First-principles data

With HSE06 + spin-orbit coupling, we obtain for electrons in the conduction band of B1 Ca1 Ga1 O4 (Ccc2, no. 37) a Seebeck coefficient at 900 K (doping 1e+18 per cm³) of -551 μV/K, a Seebeck coefficient at 900 K (doping 1e+19 per cm³) of -354 μV/K and a Seebeck coefficient at 900 K (doping 1e+20 per cm³) of -169 μV/K.